At the vdW-DF2 level, the (100) PbCdZn2Se4 surface (I-4, #82) (film 12.2 angstroms in thickness) (remark: doubtful: the cells may differ in a second way, such as a distortion that only some of them made, so their differences needn't come from the stated change) shows a calculated energy band gap of 0.8 eV.
At the r2SCAN meta-GGA level, a Ru atom occupying a Mn lattice site (RuMn) in Mn3Pt (Pm-3m, #221) (Ru doping level: 8.33%) (remark: doubtful) shows an average DOS within approximately ±0.4 eV of the Fermi level of 0.941 states/eV per atom, a spin polarization P close to the Fermi level of 12.15 % and a highest spin magnetic moment among all atomic sites of 3.370 μB.
According to HSE06 hybrid DFT, an As atom occupying a Sn lattice site (AsSn) in SrSn2 (P-3m1, #164) (1 out of 18) (remark: doubtful: it includes the strain energy of another functional's geometry) has a substitution energy E_sub of 0.3 eV.
According to N12, the (100) surface of Nb3Ru4Cu (I4/mmm) (11.0 Å film) (remark: doubtful: it includes the strain energy of another functional's geometry) has a surface energy of 2.6 J m-2.
At the SCAN+rVV10 level, a Te atom occupying a P lattice site (TeP) (9-fold site) in TiIrP (P31m, #157) (1 out of 9) shows a calculated HOMO-LUMO energy gap ΔEHL of 0.000 eV.
At the DFT (PBEsol) level, the (11-20) ordered Mg0.25Cd0.75S0.25Te0.75 surface (R3m, #160) (film 11.2 angstroms in thickness) shows a surface energy of 0.3 J m-2.
According to DFT (PBEsol), Cu substituting for Ru (site 3 of 3) in Ru3Rh3Co (R3m) (8.33% Cu) has an a-axis lattice constant of 2.650 angstrom, a c lattice constant of 45.05 angstrom, an average distance from the impurity site to the 12 nearest atoms of 2.659 angstrom and an atomic volume change ΔΩ/Ω0 of -0.367 %.
According to HSE03, the (0001) Mg3YSc3 surface (P63/m, #176) (film 10.5 angstroms in thickness) has a calculated energy band gap of 0.0 eV.
At the DFT-LDA level, the (110) Cs2NaTiCl6 surface (Fm-3m, #225) (film 10.9 angstroms in thickness) shows a magnetic moment per atom of 0.1 μ_B/atom.
At the HSE06+D3(BJ) level, an atomically thin sheet of ScSbS3 (P21/m, #11) (1-layer) shows a calculated energy band gap of 1.5 eV.
According to r2SCAN meta-GGA, the (11-20) Cr4AuGeC2 surface (P-6m2, #187) (film 7.2 angstroms in thickness) (remark: doubtful) has a magnetic moment per atom of 0.8 μ_B/atom.
At the DFT (PBEsol) level, Pt14BiSi20 (P1, #1) (close dopant pair) (remark: doubtful: the cells may differ in a second way, such as a distortion that only some of them made, so their differences needn't come from the stated change) shows a pairwise interaction energy ΔE_int (positive = repulsive) of -0.072 eV.
At the rMS-RPBEl level, TiCrMnAl (F-43m, #216) (remark: doubtful) shows a magnetic moment per atom of 1.0 μ_B/atom.
At the HSE06 hybrid DFT level, the (010) surface of CoNi2Se4 (C2/m) (9.0 Å film) shows a vacuum work function of 5.2 eV.
At the HISS level, the (100) EuAgSeF surface (P4/nmm, #129) (film 10.2 angstroms in thickness) (remark: doubtful) shows an electron affinity (EA) of 2.7 eV.
According to PBEsol+DMFT, the (001) Ti2Ta2Zn surface (Fmmm, #69) (film 11.0 angstroms in thickness) has a calculated energy band gap of 0.0 eV.